First-principles data

[PET-OMat-S (machine-learned potential)] Sn3PbSi2 (Imm2) (remark: without LO-TO splitting): highest optical phonon frequency at Γ = 307 cm-1
[PET-MAD-S 1.6 (machine-learned potential)] PbMg2S2Se (Cmc2_1): lowest optical phonon frequency at Γ (imaginary shown as negative) = 46.45 cm-1
[LDA] Ag2SnCdCl6 (R3): C33 = 47.33 GPa, C44 = 5.97 GPa, Poisson's ratio from the Hill-averaged bulk and shear moduli = 0.456, polycrystalline longitudinal sound velocity = 3.512 km s⁻¹, transverse wave speed cT in a polycrystalline solid = 0.996 km s⁻¹, Debye temperature derived from elastic moduli = 118.7 K
[SevenNet-l3i5 (machine-learned potential)] Sr2Co2GaGe (P4mm): bulk modulus = 47 GPa
[r²SCAN+SOC] NbPd6Sb (P4/mmm): calculated energy band gap = 0.00 eV
[r2SCAN] MoFe8 (I4/mmm) (remark: doubtful): heat of formation = 0.07 eV atom⁻¹
[PBEsol] Ag2CuSbS4 (I-42m) (remark: without LO-TO splitting): highest optical phonon frequency at Γ = 309 cm-1
[PBEsol] barium yttrium oxide (Fd-3m): heat of formation = -3.36 eV atom⁻¹
[PBEsol] Al4BAs5 (R3m): lowest optical phonon frequency at Γ (imaginary shown as negative) = 49.36 cm-1
[r2SCAN] LuInSe2 (Cm): calculated minimum direct band gap = 2.098 eV
[SOGGA] Sr2ScTaO6 (P4/mmm): average volume per atom = 13.2 A^3/atom
[r2SCAN] WRhNi4 (F-43m): average volume per atom = 11.6 A^3/atom
[SCAN] LiPd2Si (Fm-3m): average volume per atom = 12.6 A^3/atom
[PBEsol] In3Al3Sb5As (P3m1): C44 = 19.37 GPa, Poisson's ratio from the Hill-averaged bulk and shear moduli = 0.294, empirically predicted hardness HV = 3.562 GPa, polycrystalline longitudinal sound velocity = 4.021 km s⁻¹, transverse wave speed cT in a polycrystalline solid = 2.174 km s⁻¹, Debye temperature derived from elastic moduli = 230.6 K
[r2SCAN] Rb5LiSOTe (P4mm): lowest optical phonon frequency at Γ (imaginary shown as negative) = 34.87 cm-1, orientationally averaged electronic relative permittivity εr,∞ = 2.966, orientationally averaged refractive index in the long-wavelength limit = 1.722
[PBEsol] MgZn2Se3 (P3m1): hole eff. mass (directional harmonic avg.) = 0.283 m0, arithmetic mean of the Voigt and Reuss shear moduli = 22.21 GPa, isotropic Young's modulus in the Voigt–Reuss–Hill (VRH) scheme = 59.08 GPa, C11 = 94.29 GPa, C12 = 42.02 GPa
[PBEsol] calcia (P6_3/mmc): lowest optical phonon frequency at Γ (imaginary shown as negative) = 181.5 cm-1
[HSE06] GaAl2As3 (C2221), on the lattice of GaAl2P3: calculated energy band gap = 1.90 eV
[PBEsol] Nb4VCrC2N4 (Cm), +1.5% (100) biaxial strain (remark: without LO-TO splitting): highest optical phonon frequency at Γ = 661 cm-1
[PBEsol+DMFT] Mo2Si3C5 (R3m), ε_[0001] = -1.5%, uniaxial: largest paramagnetic-state d-shell local moment at long times = 0.193 μB, largest instantaneous d-shell magnetic moment = 1.750 μB, quasiparticle mass enhancement = 1.131
[r2SCAN] Mg6GeO8 (Fm-3m): heat of formation = -2.83 eV atom⁻¹
[PBEsol+DMFT] RuPdSi (F-43m): largest paramagnetic-state d-shell local moment at long times = 0.127 μB, largest instantaneous d-shell magnetic moment = 1.459 μB, quasiparticle mass enhancement = 1.157
[HSE06] RbClF6 (R-3m): calculated energy band gap = 4.49 eV
[HSE06+D3(BJ)] ZnCdAl2Cl8 (P1): average volume per atom = 25.9 A^3/atom
[r²SCAN+rVV10] Sc2PbTiO6 (R3): heat of formation = -3.17 eV atom⁻¹
[PBEsol] NbVO5 (Pmn2_1): average volume per atom = 13.0 A^3/atom
[PBEsol] Co2NiAl (P4/mmm), ε_[110] = -2%, uniaxial: average volume per atom = 10.9 A^3/atom
[HISS] Na2MnSnBr6 (R3): net magnetization = 0.50 μB per atom
[r²SCAN+D3(BJ)] MgAlGaSnAs4 (I-4): heat of formation = -0.45 eV atom⁻¹
[DD-r²SCANH] Li2InBS4 (I-4): calculated minimum direct band gap = 4.835 eV
[PBEsol] AgSF6 (Fm-3m) (remark: without LO-TO splitting): highest optical phonon frequency at Γ = 547 cm-1
[PBEsol] Cu2HfSe3 (C2/m): me* = 0.88 m0